## Si:As (N_As = 1.2×10¹⁵ cm⁻³, strain = +0.52%)
VASP (PBEsol) results
EB: 33.2 meV
√⟨r²⟩: 3.37 nm
freezeout temperature: 62.3 K